perovskite GdTiO3(100) surface, d_slab = 5.6 Å | r2SCAN (remark: doubtful) | conduction band minimum below the vacuum level 2.88 eV
Ti3Sn (Pm-3m), Ga replacing Sn (Ga(Sn)), 1 out of 8 | r2SCAN | density of states N(E) averaged over approximately E_F ± 0.4 eV 1.322 states/eV per atom
ZrV2O7 (Pa-3), H replacing O (H(O)) (next to 1 V), 1 out of 28 | PBEsol (remark: doubtful: the moment doesn't fit the electron count, so bands are partly filled on this k-mesh) | cell spin magnetic moment 0.850 μB | maximum site-projected spin moment 0.333 μB
Hf3Co2Cu3 (P-62m) | PBEsol | average volume per atom 14.9 Å3/atom
Cd3HgSn2Si2P8 (C2) | r2SCAN | average distance between Hg and its 4 nearest neighbours 2.521 Å | average distance between Cd and its 4 nearest neighbours 2.571 Å
CoPdNi(100) surface (C2/m), d_slab = 21.3 Å | HISS | magnetic moment per atom 1.12 μB per atom
ordered Cd0.5Hg0.5Se (Cm) | vdW-DF-cx (remark: doubtful: it includes the strain energy of another functional's geometry) | formation energy from the elements -0.32 eV/atom
Hf2Ni4ZnGa(10-10) surface (P-3m1), d_slab = 10.5 Å | vdW-DF3-opt2 | density of states N(E) averaged over approximately E_F ± 0.2 eV 0.580 states/eV per atom
InAuCuBi (P3m1), neutral interstitial C (C(i)), 36-site supercell, all Δμ = 0 relative to the elemental phases | PBEsol | defect formation energy 3.93 eV
cristobalite-type GeO2(100) surface (P41212), d_slab = 5.0 Å | r2SCAN | specific surface energy 0.61 J m⁻²
TiNb3 (Fm-3m), neutral Nb monovacancy (V(Nb)) (next to 8 Nb), calculated in a cell of 32 atoms | r2SCAN+SOC | density of states N(E) averaged over approximately E_F ± 0.4 eV 1.295 states/eV per atom
Ga2B3P5 (Imm2), S replacing P (S(P)) (next to 1 B), 1 out of 15 | PBEsol | energy of substitution 0.23 eV
AgF2(101) surface (I4/mcm), d_slab = 11.1 Å | r2SCAN-L (remark: doubtful: it includes the strain energy of another functional's geometry) | specific surface energy 0.46 J m⁻²
CoNiAl6 (P-6m2), Pt replacing Ni (Pt(Ni)), 1 out of 4 | revTPSS | density of states N(E) averaged over approximately E_F ± 0.4 eV 0.338 states/eV per atom
Nb2Pd (P4/nmm), Cu replacing Pd (Cu(Pd)), 1 out of 8 | r2SCAN+D3(BJ)-ATM | energy of substitution 0.80 eV
TaWReS6 (Cm) | HSE06+D3(BJ) | effective mass of electrons 0.77 m0
SnSi5C3Ge3 (Pmm2), B replacing C (B(C)) (site 1 of 3), 1 out of 12 | r2SCAN | density of states N(E) averaged over approximately E_F ± 0.4 eV 0.096 states/eV per atom
Rb2K2HgP2 (R-3m), In replacing Hg (In(Hg)), 1 out of 4 | Hartree-Fock | maximum site-projected spin moment 0.018 μB
InGa4Al(100) surface (C2/m), d_slab = 13.5 Å | HSE06 | workfunction 3.98 eV
Cs2LiCrI6 (P-3m1) | DD-r2SCANH | calculated largest spacing between adjacent energy levels near the Fermi level 2.680 eV | calculated occupied-unoccupied gap 2.680 eV | maximum site-projected spin moment 3.334 μB
Sc3PdGa5 (P31m), neutral native Ga interstitial (Ga(i)), 27-site supercell, all Δμ = 0 relative to the elemental phases | PBEsol | defect formation energy 3.07 eV
Ca2RhIn3 (P63/mmc) | PBEsol (remark: without LO-TO splitting) | highest Γ-point phonon frequency 221 cm^-1
Ba5Ag(110) surface (P4/mmm), d_slab = 8.8 Å | HSE06 | density of states N(E) averaged over approximately E_F ± 0.2 eV 1.199 states/eV per atom
IrB (Cmcm), Cu substituting for Ir, 1 in 16 | HSE06 | density of states N(E) averaged over approximately E_F ± 0.4 eV 0.128 states/eV per atom
Ti3AgCu4 (Pmm2) | r2SCAN | density of states N(E) averaged over approximately E_F ± 0.4 eV 0.751 states/eV per atom
LaYCu2(110) surface (Fm-3m), d_slab = 9.9 Å | HSE06 | density of states N(E) averaged over approximately E_F ± 0.2 eV 0.708 states/eV per atom
Ge4S2SeTe (P21/m), (010) surface, 5.9 Å film | HSE06 | ionisation energy 4.90 eV
Ag2HgGeSTe3 (Cm), P substituting for S, 1 in 4 | r2SCAN | calculated occupied-unoccupied gap 0.000 eV
W2MoN3 (P1) | r2SCAN | density of states N(E) averaged over approximately E_F ± 0.4 eV 0.530 states/eV per atom
InSiTe3 (P-31m), Ru replacing In (Ru(In)), 1 out of 6 | DD-PBE0 (remark: doubtful: the k-mesh, or the interpolation on it, may be too coarse) | cell spin magnetic moment 1 μB | maximum site-projected spin moment 0.164 μB
Rb4KI5 (Immm) | HSE06 | calculated largest spacing between adjacent energy levels near the Fermi level 4.799 eV | calculated occupied-unoccupied gap 4.799 eV
β-Ge3N4 (P63/m), Au substituting for Ge, 1 in 18 | r2SCAN+rVV10 (remark: doubtful) | calculated largest spacing between adjacent energy levels near the Fermi level 0.952 eV